Calculated properties

crystal	symmetry	case	experiment	theory	bulk modulus B0 [GPa]
orthorhombic VZnAlGa	Pmm2	superlattice with a 2 + 2 repeat	-	PET-OMAD-S (machine-learned potential)	123
V2CSn MAX phase	-	-	-	PBEsol	144
hexagonal AlSb	P6_3/mmc	-	AlSb (zincblende, F-43m): bulk modulus = 58 GPa	PBEsol	67
orthorhombic AlGaSSe2	Imm2	superlattice with a 1 + 1 repeat	-	PET-OMat-S (machine-learned potential)	27
Al2SeSBr2	Pm	-	-	rev-vdW-DF2	26
orthorhombic MgAlGaSe4	P222	superlattice with a 1 + 1 repeat	-	PET-OMAD-S (machine-learned potential)	40
monoclinic Ir2SiGeP2	Pm	superlattice with a 2 + 2 repeat	-	PBEsol	197
rhombohedral Ac2H2ClFI2	R3m	superlattice with a 1 + 1 repeat	-	rVV10	35